First-principles data

When interstitial lithium in O5V2 in C2/m is calculated with r²SCAN+rVV10 with HSE06 band edges (remark: further charges may be stable), the no-phonon line energy for hole trapping by the defect in charge state 0 is 2.67 eV, the E_rel (h⁺ capture at q = 0) is 0.37 eV, the average phonon energy for hole capture in charge state 0 is 80 meV, the lower limit on the Huang–Rhys factor for hole capture by a center of charge 0 is 4.6, the classical energy barrier for hole capture by multiphonon emission at charge 0 is 3.62 eV and the luminescence peak if a centre of charge 0 captures a hole radiatively is 2.30 eV. When a vacancy on the oxygen sublattice in Ba3In4O9 in R32 (defect on 9d at 0.46, 0, 0, under the growth conditions where it forms most easily) is calculated with r²SCAN with HSE06 band edges (remark: further charges may be stable; The perfect crystal gains by a distortion that a defect or a carrier set off in another calculation, so it is probably unstable at 0 K, and these numbers are for the undistorted form), the charge-state +2 formation energy (E_F at the VB maximum) is -3.92 eV, the charge-state +1 formation energy (E_F at the VB maximum) is -1.27 eV and the charge-state 0 formation energy (E_F at the VB maximum) is 1.42 eV. When the (20-1) surface of Sr2GeF8 in C2/m (ending in F over F and Sr, from the bulk band edges) is calculated with r2SCAN, the EA is 3.36 eV. When the (10-2) surface of C5H10ErNO8 in P21 (ending in H (out of HO) over H, O (out of 3 O), H2N (out of H4NO), half a plane of C, CH, H, H (out of CHO), O (out of HO2), HO (out of HO2), CO (out of CHO), half a plane of C, H2O (out of H4NO), 2 O (out of 3 O), Er, C, O (out of HO) and HO, from the bulk band edges) is calculated with r²SCAN+rVV10 (remark: 4f levels left out), the VBM depth below vacuum is 6.73 eV. We ran r²SCAN+rVV10 with HSE06 band edges on Se vacancy in Y2Se3 in Fddd (site 16e at 0.37 0.12 0.12) (remark: further charges may be stable) and found that its charge-state transition level (+2/+1) referenced to the VBM is 1.37 eV and its charge-state transition level (+2/+1) under the CBM is 0.71 eV. We ran HSE06 on the Ag3O4P(10-1) surface in C2/c (terminated by half a layer of Ag over O, from the bulk band edges) and found that its VBM depth below vacuum is 5.90 eV. When Mg on Hf's site in monoclinic HfO2 in P21/c is calculated with DD-RSH-CAM (remark: further charges may be stable), the charge-state transition level (+2/+1) referenced to the VBM is 0.72 eV, the charge-state transition level (+2/+1) under the CBM is 6.15 eV, the charge-state transition level (+1/0) referenced to the VBM is 1.61 eV, the charge-state transition level (+1/0) under the CBM is 5.26 eV, the charge-state transition level (0/−2) referenced to the VBM is 2.00 eV and the charge-state transition level (0/−2) under the CBM is 4.87 eV. We ran r2SCAN on the C3In2N6(11-20) surface in R-3c (terminated by CN4 over 2 C) and found that its theoretical band gap at the surface is 1.63 eV. We ran r²SCAN with HSE06 band edges on a vacancy on the oxygen sublattice in kyanite-type Al2GeO5 (Wyckoff 2i, x = 0.25, y = 0.51, z = 0.73, growth conditions giving the defect its lowest formation energy) (remark: further charges may be stable) and found that its charge-state +2 formation energy (E_F at the VB maximum) is -3.20 eV, its charge-state +1 formation energy (E_F at the VB maximum) is -0.20 eV and its charge-state 0 formation energy (E_F at the VB maximum) is 2.01 eV. We ran r2SCAN on the Ca3S8ScY3(0001) surface in R-3m (terminated by half a layer of Ca over S) and found that its surface energy is 0.93 J/m². We ran r²SCAN with HSE06 band edges on the aluminum self-interstitial in AlO3Sc perovskite in Pnma (remark: further charges may be stable) and found that its charge-state transition level (+3/+2) referenced to the VBM is 4.72 eV, its charge-state transition level (+3/+2) under the CBM is 1.85 eV, its charge-state transition level (+2/+1) referenced to the VBM is 5.64 eV and its charge-state transition level (+2/+1) under the CBM is 0.94 eV. When interstitial hydrogen in AgSe2Y in P2_12_12_1 is calculated with HSE06, the charge-state transition level (+1/−1) referenced to the VBM is 1.18 eV and the charge-state transition level (+1/−1) under the CBM is 0.87 eV.